| formula | space group | case | method | remark | result |
|---|---|---|---|---|---|
| SrCaZr2O6 | No. 65 | - | r²SCAN+D3(BJ)-ATM | - | electron band mass 0.55 m₀ |
| fluorite-type PtGa2 | No. 225 | - | MS2 | - | formation energy from the elements -0.60 eV atom⁻¹ |
| AuInCl4 | C2/m | - | LDA (VWN) | doubtful | directional harmonic mean hole mass ⟨1/mh*⟩⁻¹ 3.390 m₀ |
| HfZrN2 | No. 12 | ordered, space group C2/m, 58% unlike pairs | DFT (PBE) | - | average volume per atom 11.9 A^3/atom |
| LiCuIBr | R3m | - | DFT (PBE) | - | stiffness matrix element C33 44.47 GPa; stiffness matrix element C44 6.07 GPa |
| RbAu3Se2 | No. 164 | - | DFT (PBEsol) | - | computed direct gap Eg,dir 1.560 eV |
| InB2N3 | No. 38 | - | rev-vdW-DF2 | - | average volume per atom 10.8 A^3/atom |
| OsPt2Ni | No. 123 | - | PET-OMat-S (machine-learned potential) | without LO-TO splitting | highest phonon wavenumber at q = 0 (without LO–TO splitting) 201 cm^-1 |
| V2GeO4F2 | No. 62 | biaxial ε∥ = +1%, (100) plane | r2SCAN meta-GGA | - | magnetic moment 0.44 μB per atom |
| AsTe | Fm-3m | - | DFT (PBE) | without LO-TO splitting | highest phonon wavenumber at q = 0 (without LO–TO splitting) 135 cm^-1 |
| InGaSeTe | No. 160 | biaxial ε∥ = +3%, (0001) plane | PBE+D3(BJ) | without LO-TO splitting | highest phonon wavenumber at q = 0 (without LO–TO splitting) 240 cm^-1 |
| Sn2SeTe | No. 123 | - | MACE-MPA-0 (machine-learned potential) | - | average volume per atom 30.3 A^3/atom |